r²SCAN+rVV10 gives the band of the bend of CH bonded to two C and Hf (mixed with the C-C stretch of CH bonded to two C and Hf; the 2nd highest in wavenumber of 7 such; 2 modes per cell) at the reacting site after the step O-H* + Hf(MeCp)2Me(OMe) → O-Hf(MeCp)Me(OMe)* + MeCpH on hydroxylated α-cristobalite SiO2(101) (single silanols, 4.9 OH/nm²) (1.6 nm² cell) (remark: not checked against measurements; the product may have lower forms) an integrated IR absorption intensity per cell, polarised along the surface normal of 0.1 km/mol.